Compound; Space group; System; Theory; Remark; Result
tantalum mononitride; #187; (11-20)-oriented surface, WC-structured slab, 16.1 Å thick, cut with steps, 2.88 by 10.17 Å periodic cell, on one of the two faces, the N atom 0.01 Å below the topmost atom; r2SCAN meta-GGA; r2SCAN probably overstates the clean faces' magnetism; "Bader charge -1.69 e; minimum N-Ta distance 2.079 Å; atomic moment μ_at 0.02 Bohr magnetons"
cadmium selenide; #216; (1 1 1)-oriented surface, Se atom 0.05 Å beneath the outermost atom on one side of a stepped slab, thickness 21.2 Å, in-plane cell 8.67 Å × 8.67 Å, cell angle 60°; r2SCAN meta-GGA; may depend on the slab's thickness; "Bader charge -0.82 e; minimum Se-Cd distance 2.688 Å"
strontia; #225; (1 1 1)-oriented surface, O atom 2.36 Å beneath the outermost atom on one side of a stepped slab, thickness 17.9 Å, in-plane cell 7.30 Å × 7.30 Å, cell angle 60°; r2SCAN meta-GGA; may depend on the slab's thickness; "Bader charge -1.54 e; minimum O-Sr distance 2.539 Å"
ZnTe; F-43m; (111) surface, 21.2 Å slab, with a stepped cut in a cell of 8.65 × 8.65 Å at 60°, on one of the slab's two faces, for the Zn atom 1.17 Å below the outermost atom; r2SCAN meta-GGA; may depend on the slab's thickness; "Bader charge 0.56 e; minimum Zn-Te distance 2.582 Å"